{"compound": "a free-standing (-101) film of 16 cation layers cut from monoclinic (P21/c) ZrO2", "system": "bare", "method": "one-shot HSE06 on r2SCAN+rVV10 orbitals and geometries", "remark": "this method missed its lab check; the k-mesh can miss a band edge", "ionisation energy from the bulk band edge (mean of both faces) [eV]": 7.29}